Calculated properties

According to r2SCAN+rVV10, a free-standing (001) film of 6 cation layers cut from tetragonal (P42/nmc) HfO2 (indexed on a 3.6 × 3.6 × 5.2 Å cell, at +1.5% biaxial strain, bare) (remark: not checked against measurements) has an in-plane normal stress of the equally strained bulk along the 5.12 Å lattice vector (positive in tension) of 9.16 GPa, a bulk in-plane stress normal to the 5.12 Å cell axis at the film's strain (negative if compressive) of 9.16 GPa and a magnitude of σxy in the identically strained bulk (x along the 5.12 Å cell edge, y in-plane) of 0.03 GPa.